PBEsol on HSE06 geometries run on alpha-GaN, V_{N}-Mn_{Ga} complex, charge +3, spin 2, about Cs symmetry, nucleus: Ga with 4 N at 1.94 to 1.97 Å, 3.34 Å from the atom with the most spin (remark: the isotropic part lacks core polarization) finished: Fermi contact term for ⁶⁹Ga = 22.1 MHz, ⁶⁹Ga anisotropic hyperfine parameter b (A∥ = a + 2b) = 1.47 MHz